Formula & Symmetry & Case & Theory & Remark & Surface energy [J/m2] \\
\hline
argutite (germanium(IV) oxide) & - & (101) facet, 9.7 Å thick film & LDA & doubtful: it includes the strain energy of another functional's geometry & 1.9 \\
(110)-oriented Ru2TaTi surface & Fm-3m & 6.6 Å thick film & SevenNet-l3i5 (machine-learned potential) & - & 1.7 \\
(110)-oriented Mo2PdPt3 surface & Pmm2 & 4.5 Å thick film & PBE & doubtful: it includes the strain energy of another functional's geometry & 1.9 \\
(100)-oriented Hg2Rb surface & Imma & 8.0 Å thick film & MACE-MPA-0 (machine-learned potential) & - & 0.2 \\
(100)-oriented tetrapalladium sulfide surface & P-421c & 7.8 Å thick film & CHGNet 0.3.0 (machine-learned potential) & - & 0.7 \\
(100)-oriented Ge2PtZr surface & Pmn21 & 6.1 Å thick film & PET-OMAD-S (machine-learned potential) & - & 1.4 \\
(010)-oriented thallium(I) metavanadate surface & Pbcm & 21.9 Å thick film & PET-MAD-S 1.6 (machine-learned potential) & - & 0.3 \\
(10-11)-oriented germanium triphosphide surface & R-3m & 15.4 Å thick film & PET-MAD-S 1.6 (machine-learned potential) & - & 0.5 \\
(11-20)-oriented Sb2SrZn2 surface & P-3m1 & 9.1 Å thick film & PET-OMat-S (machine-learned potential) & - & 0.4 \\
(110)-oriented Au2KNa surface & P4/mmm & 8.0 Å thick film & LDA & doubtful: it includes the strain energy of another functional's geometry & 0.4 \\
RhGe & P63mc & (11-20) surface, 7.4 Å film & LDA & doubtful: it includes the strain energy of another functional's geometry & 1.0 \\
(11-20)-oriented molybdenum monophosphide surface & P-6m2 & 8.1 Å thick film & MACE-MPA-0 (machine-learned potential) & - & 2.3 \\
(100)-oriented CoGeIrSi surface & P21 & 13.8 Å thick film & PBEsol & - & 1.9 \\
(001)-oriented BiNaO2 surface & C2/c & 4.8 Å thick film & revPBE & - & 0.2 \\
Si2N2O & Cmc21 & (110) surface, 9.4 Å film & RPBE & doubtful: it includes the strain energy of another functional's geometry & 1.8 \\
(11-20)-oriented Al2GaN3 surface & P3m1 & 6.2 Å thick film & PBEsol & - & 2.2 \\
(10-10)-oriented CrMo3N4 surface & P-3m1 & 4.9 Å thick film & LDA & doubtful: it includes the strain energy of another functional's geometry & 2.1 \\
δ-WN & P-6m2 & (11-20) surface, 5.7 Å film & PBE & - & 1.7 \\
La2OS2 & Pnma & (010) surface, 8.1 Å film & SevenNet-l3i5 (machine-learned potential) & - & 0.8 \\
(101)-oriented PtRh surface & P4/mmm & 20.3 Å thick film & PBE & - & 1.7 \\
(11-20)-oriented Al2PSb surface & P3m1 & 14.3 Å thick film & r2SCAN & - & 0.5 \\
(100)-oriented CGe2Si3 surface & Imm2 & 5.5 Å thick film & PBE & - & 1.1 \\
wurtzite AlAs & P63mc & (11-20) surface, 8.1 Å film & PET-OMat-S (machine-learned potential) & - & 0.6 \\
(10-10)-oriented As2MoNb surface & P-3m1 & 8.6 Å thick film & PBEsol & - & 1.6 \\